Simulation summary

## Al(Ru) alloy at 400 K
r²SCAN results
ΔE_seg (deepest site): -0.571 eV
volume change per dissolved impurity atom: -7.59 Å3

## H in Pt at 400 K
r²SCAN results
ΔE_seg (deepest site): -0.618 eV
volume change per dissolved impurity atom: 4.03 Å3

## Pt(Ir) alloy at 700 K
r²SCAN results
ΔE_seg (deepest site): -0.129 eV
volume change per dissolved impurity atom: -1.12 Å3

## Pt(I) alloy at 650 K
r²SCAN results
ΔE_seg (deepest site): -1.50 eV
volume change per dissolved impurity atom: 8.12 Å3